Simulation summary

At the PBE level, a sheet of 1T-HfSe2 [P-3m1] (4 layers) shows a calculated bandgap energy of 0.41 eV. Experiment gives bulk HfSe2 (P-3m1) a band gap of 1.1 eV.

At the r2SCAN+D3(BJ)-ATM level, the (11-20) surface of Cd3Hg2S3Se2 [R3m] (6.4 Å film) shows a calculated bandgap energy of 1.52 eV.

According to HSE06@PBE, the (11-20) surface of MgZnO2 [P3m1] (4.9 Å film) has a calculated bandgap energy of 3.87 eV. As measured, Mg0.5Zn0.5O (alloy) has a band gap of 4.5 eV (film, metastable solid solution).

According to PBEsol, a (110)-oriented chalcopyrite InCuS2 surface [I-42d, #122] (film thickness 3.9 Å) has a calculated bandgap energy of 1.40 eV. In experiments on bulk InCuS2 (chalcopyrite, I-42d), the band gap is 1.53 eV (300 K).